Calculated properties

r2SCAN with HSE06 band edges predicts that Ga vacancy in CuAu-ordered GaAlAs2 (P-4m2) (remark: further charges may be stable) has a PL FWHM (300 K, hole capture, initial charge -3) of 0.19 eV. r2SCAN with HSE06 band edges gives an O vacancy in monoclinic O4PdSe (C2/c) (crystallographic site 8f, atomic coordinates (0.18, 0.08, 0.78)) (remark: further charges may be stable) a PL FWHM (300 K, hole capture, initial charge -1) of 0.44 eV.